Calculated properties

Cs2CaH2F2 (I4/mmm) by PET-MAD-S 1.6+D3(BJ) (machine-learned potential) -> lowest zone-centre optic mode frequency (negative when imaginary) 54.58 1/cm
SrLiNaSiO₄ (I4̄, no. 82), -3% biaxial strain in the (001) plane, other dimensions held by PBEsol -> lowest zone-centre optic mode frequency (negative when imaginary) 169.3 1/cm, ε∞ (isotropic average) 3.052, long-wavelength index of refraction (isotropic average) 1.747, signed birefringence (nε − nω) 0.024